Formula	Symmetry	Case	Functional	Result
CsCl-type LuHg	-	-	PBEsol	density of states within about 0.2 eV of the Fermi level 0.686 states/eV per atom; mean Fermi velocity 5.370 10⁵ m/s
tetragonal copper manganese platinum sulfide Cu2MnPtS4	I-42m	-	PBE	density of states within about 0.2 eV of the Fermi level 0.715 states/eV per atom; spin polarisation near the Fermi level 6.75 %; largest spin moment on one atom 2.904 μB
tetragonal Ru-Ni-Ga-Al compound RuNiGaAl	P4mm	-3% biaxial strain in the (001) plane	PBE	density of states within about 0.2 eV of the Fermi level 0.366 states/eV per atom; mean Fermi velocity 5.231 10⁵ m/s
trigonal calcium silver gallium antimonide CaAgGaSb2	P3m1	-1% biaxial strain in the (0001) plane	PW91	density of states within about 0.2 eV of the Fermi level 0.281 states/eV per atom